Calculated properties

Q: What does GW (G₀W₀@PBEsol) give for B2 CoGa ((111) biaxial strain, ε = +3%)?
A: The DOS within ~0.2 eV of E_F is 0.749 states/eV per atom and the average band velocity magnitude at E_F is 2.158 10⁵ m/s.